Calculated properties

DFT-LDA predicts that RbBiS2 (#166) has a harmonic mean of the directional hole effective masses of 0.744 m₀.
optB86b-vdW predicts that ordered Sc0.5In0.5N (#166) (sheared by +5.4% between the [0001] and [1-100] axes) (remark: doubtful) has a harmonic mean of the directional hole effective masses of 0.419 m₀.
PBEsol+D3 predicts that K3AuO (#221) ((001) in-plane biaxial strain of -1.5%, no out-of-plane cell relaxation) (remark: doubtful) has a harmonic mean of the directional hole effective masses of 1.711 m₀.
DFT (PBE) gives ordered AlP0.5As0.5 (#115) (under biaxial strain of +2% in the (001) plane) a harmonic mean of the directional hole effective masses of 0.268 m₀, an energy relative to the unstrained structure of 6.328 meV/atom and a mean in-plane stress σ∥ (positive = tensile) of 2.235 GPa.
DFT (r2SCAN) predicts that ordered Sn0.5Ge0.25Si0.25 (#115) (remark: doubtful: the gap is so narrow that the bands may be inverted) has a harmonic mean of the directional hole effective masses of 0.042 m₀.
DFT (PBE) predicts that normal spinel Mg2SnO4 (#227) (remark: doubtful) has a harmonic mean of the directional hole effective masses of 0.727 m₀.
DFT (PBEsol) gives LiBaAs (#187) (under 1.5 GPa pressure) a harmonic mean of the directional hole effective masses of 0.124 m₀.
DFT (PBE) predicts that pyrite FeS2 (under 15 GPa pressure) (remark: doubtful) has a harmonic mean of the directional hole effective masses of 2.909 m₀.